{"compound": "diffusion of the pair of substitutional Ni and a vacancy on Al sites along the (112)[1-10] symmetric tilt grain boundary in θ-CuAl2", "method": "r²SCAN", "remark": "not checked against measurements; the defect's lowest form includes an antisite, and might come apart", "E_seg relative to the same defect in bulk CuAl₂ (negative = bound) [eV]": -2.12}
{"compound": "diffusion of the Cu self-interstitial along the coincidence interface of Al-terminated θ-CuAl2(001) with Ta-terminated WC-type TaN(0001)", "system": "3:15 supercell match, relative rotation 15°, with the strain (0.1% and -3.7%) applied to TaN", "method": "RPBE", "remark": "the same calculation in r2SCAN missed its lab check; an idealized interface", "E_seg relative to the same defect in bulk CuAl₂ (negative = bound) [eV]": -1.32}